a-TiO2 slab with 4.1 surface OH per nm², bis(ethylcyclopentadienyl)ruthenium adsorbed on a full inhibitor layer of butylphosphonic acid (bound by BuPO3H2 + OH* → PC4H10O3* + H2O; 3.4 per nm²), 1.46 nm² cell | transition-state theory on rev-vdW-DF2//r²SCAN+rVV10 (remark: not checked against measurements; one patch of a glass that a learned potential made; with estimated vibrations) | Arrhenius desorption activation energy of the intact molecule at 250 °C: 0.70 eV | log10[k_des,mol (s⁻¹)] at 150 °C: 9.9 | log10[k_des,mol (s⁻¹)] at 250 °C: 11.5 | log10[k_des,mol (s⁻¹)] at 350 °C: 12.6
pristine W(110), SiH2I2 adsorbed on a full inhibitor layer of aniline (bound by aniline → C6H6N* + ½ H2; 2.0 per nm²), 1.48 nm² cell | transition-state theory on rev-vdW-DF2//r²SCAN+rVV10 (remark: not checked against measurements; with estimated vibrations) | Arrhenius desorption activation energy of the intact molecule at 400 °C: 2.83 eV | log10[k_des,mol (s⁻¹)] at 250 °C: -10.0 | log10[k_des,mol (s⁻¹)] at 400 °C: -3.9 | log10[k_des,mol (s⁻¹)] at 550 °C: 0.0
pristine Ru(0001), tetrakis(dimethylamido)hafnium adsorbed on a full inhibitor layer of trichloro(propyl)silane (bound by Si(nPr)Cl3 → SiC3H7Cl* + 2 Cl*; 1.3 per nm²), 1.57 nm² cell | transition-state theory on r²SCAN+rVV10 (remark: not checked against measurements; the inhibitors move aside, over an unknown barrier; with estimated vibrations) | Arrhenius desorption activation energy of the intact molecule at 250 °C: 1.91 eV | log10 of the prefactor of molecular desorption in s⁻¹ at 250 °C: 23.6 | log10[k_des,mol (s⁻¹)] at 150 °C: 0.8 | log10[k_des,mol (s⁻¹)] at 250 °C: 5.2 | log10[k_des,mol (s⁻¹)] at 350 °C: 8.1
β-Si3N4(0001) with 6.0 OH and 6.0 NH per nm², (1-ethyl-1,4-cyclohexadiene)(ethylbenzene)ruthenium adsorbed, 1.50 nm² cell | transition-state theory on ωB97M-V//r²SCAN+rVV10 (remark: not checked against measurements; the slab has a lower form) | Arrhenius desorption activation energy of the intact molecule at 250 °C: 0.90 eV | log10[k_des,mol (s⁻¹)] at 150 °C: 7.6 | log10[k_des,mol (s⁻¹)] at 250 °C: 9.7 | log10[k_des,mol (s⁻¹)] at 350 °C: 11.1 | log10[k_des,mol (s⁻¹)] at 450 °C: 12.1
TiN(111) terminated by a full O overlayer where the next N plane would sit, with one H per three O, acetic acid adsorbed, 0.93 nm² cell | transition-state theory on r²SCAN+rVV10 (remark: not checked against measurements) | Arrhenius desorption activation energy of the intact molecule at 250 °C: 0.90 eV | log10 of the prefactor of molecular desorption in s⁻¹ at 250 °C: 17.2 | log10[k_des,mol (s⁻¹)] at 150 °C: 6.5 | log10[k_des,mol (s⁻¹)] at 250 °C: 8.6 | log10[k_des,mol (s⁻¹)] at 350 °C: 10.0 | log10[k_des,mol (s⁻¹)] at 450 °C: 10.9
bare Pt(111), MoCl5 adsorbed on a full inhibitor layer of 3-hexyne (bound by hexyne → C6H9* + ½ H2; 3.0 per nm²), 1.67 nm² cell | transition-state theory on rev-vdW-DF2//r²SCAN+rVV10 (remark: not checked against measurements; each molecule is taken to wait as the bound ion; the adsorbed precursor is ionized, so this holds only at about one per cell; with estimated vibrations) | Arrhenius desorption activation energy of the intact molecule at 400 °C: 1.24 eV | log10[k_des,mol (s⁻¹)] at 250 °C: 4.9 | log10[k_des,mol (s⁻¹)] at 400 °C: 7.6 | log10[k_des,mol (s⁻¹)] at 550 °C: 9.3
a-SiO2 slab with 4.1 surface OH per nm², B2H6 adsorbed, 1.45 nm² cell | transition-state theory on r²SCAN+rVV10 (remark: not checked against measurements; one patch of a glass that a learned potential made; the slab has a lower form) | Arrhenius desorption activation energy of the intact molecule at 250 °C: 0.28 eV | log10 of the prefactor of molecular desorption in s⁻¹ at 250 °C: 14.5 | log10[k_des,mol (s⁻¹)] at 150 °C: 11.2 | log10[k_des,mol (s⁻¹)] at 250 °C: 11.9 | log10[k_des,mol (s⁻¹)] at 350 °C: 12.3 | log10[k_des,mol (s⁻¹)] at 450 °C: 12.6
pristine Cu(111), bis(cyclopentadienyl)ruthenium adsorbed, 0.88 nm² cell | transition-state theory on r²SCAN+rVV10 | Arrhenius desorption activation energy of the intact molecule at 250 °C: 0.71 eV | log10 of the prefactor of molecular desorption in s⁻¹ at 250 °C: 15.9 | log10[k_des,mol (s⁻¹)] at 150 °C: 7.4 | log10[k_des,mol (s⁻¹)] at 250 °C: 9.0 | log10[k_des,mol (s⁻¹)] at 350 °C: 10.1 | log10[k_des,mol (s⁻¹)] at 450 °C: 10.9
amorphous HfO2 with 6.7 OH per nm², trimethylgallium adsorbed, 1.19 nm² cell | transition-state theory on rev-vdW-DF2//r²SCAN+rVV10 (remark: not checked against measurements; one patch of a glass that a learned potential made) | Arrhenius desorption activation energy of the intact molecule at 250 °C: 0.78 eV | log10[k_des,mol (s⁻¹)] at 150 °C: 8.7 | log10[k_des,mol (s⁻¹)] at 250 °C: 10.5 | log10[k_des,mol (s⁻¹)] at 350 °C: 11.7 | log10[k_des,mol (s⁻¹)] at 450 °C: 12.5
amorphous WO3 slab with a surface OH density of 4.1 per nm², modeling the native oxide on tungsten, Mo(C6H6)2 adsorbed, 1.46 nm² cell | transition-state theory on r²SCAN+rVV10 (remark: not checked against measurements; a structure isn't fully relaxed; an electron probably moves on adsorption; may be too low, as electrons probably enter the slab's coarsely sampled conduction band; one patch of a glass that a learned potential made; the adsorbed molecule is an ion) | Arrhenius desorption activation energy of the intact molecule at 250 °C: 1.34 eV | log10 of the prefactor of molecular desorption in s⁻¹ at 250 °C: 16.5 | log10[k_des,mol (s⁻¹)] at 150 °C: 0.5 | log10[k_des,mol (s⁻¹)] at 250 °C: 3.6 | log10[k_des,mol (s⁻¹)] at 350 °C: 5.6 | log10[k_des,mol (s⁻¹)] at 450 °C: 7.1
a-InGaZnO4 slab with 6.9 surface OH per nm², tricarbonyl(trimethylenemethane)ruthenium adsorbed on a full inhibitor layer of (dimethylamino)trimethylsilane (bound by SiMe3(NMe2) + H* → SiC3H9* + C2H7N; 3.4 per nm²), less one molecule per cell,, 1.16 nm² cell | transition-state theory on r²SCAN+rVV10 (remark: not checked against measurements; one patch of a glass that a learned potential made; the slab has a lower form; with estimated vibrations) | Arrhenius desorption activation energy of the intact molecule at 250 °C: 0.49 eV | log10 of the prefactor of molecular desorption in s⁻¹ at 250 °C: 17.6 | log10[k_des,mol (s⁻¹)] at 150 °C: 11.6 | log10[k_des,mol (s⁻¹)] at 250 °C: 12.8
pristine Mo(110), MoO2Cl2 adsorbed on a full inhibitor layer of benzenethiol (bound by PhSH → C6H5* + S* + ½ H2; 2.0 per nm²), less one molecule per cell,, 1.54 nm² cell | transition-state theory on optB88-vdW//r²SCAN+rVV10 (remark: not checked against measurements; with estimated vibrations) | Arrhenius desorption activation energy of the intact molecule at 400 °C: 4.55 eV | log10[k_des,mol (s⁻¹)] at 250 °C: -25.7 | log10[k_des,mol (s⁻¹)] at 400 °C: -15.9 | log10[k_des,mol (s⁻¹)] at 550 °C: -9.7
a-Al2O3 slab with 7.2 surface OH per nm², (dimethylamino)trimethylsilane adsorbed, 1.11 nm² cell | transition-state theory on ωB97M-V//r²SCAN+rVV10 (remark: not checked against measurements; one patch of a glass that a learned potential made; the slab has a lower form) | Arrhenius desorption activation energy of the intact molecule at 250 °C: 1.14 eV | log10[k_des,mol (s⁻¹)] at 150 °C: 6.4 | log10[k_des,mol (s⁻¹)] at 250 °C: 9.1 | log10[k_des,mol (s⁻¹)] at 350 °C: 10.8 | log10[k_des,mol (s⁻¹)] at 450 °C: 12.1